Calculated properties

Y6As2SbBi3 (space group C2/m); r²SCAN; lattice constant a: 18.93 Å; lattice constant b: 4.327 Å; lattice constant c: 8.708 Å; density: 6.860 g/cm³; mean distance to the nearest neighbour: 2.999 Å; β of the conventional cell: 103.6 °
ZrPtSe2Te2 (space group Cm); rev-vdW-DF2; computed band gap: 0.00 eV